amorphous HfO2 with 6.7 OH per nm², F atom (bonded to S; F-S 1.57 Å; one of 2 alike) of intact adsorbed SF4, coverage 0.84 per nm²; HSE06 ΔSCF on r²SCAN+rVV10 geometries (remark: its lab check passed, but had no case like this; one small patch, and a learned potential made the glass; less sure, as electrons probably drifted into a level that the hole pulls down); binding energy Eb of the fluorine 1s level with respect to the vacuum level of the surface without adsorbates (calibrated to one measured line) 693.12 eV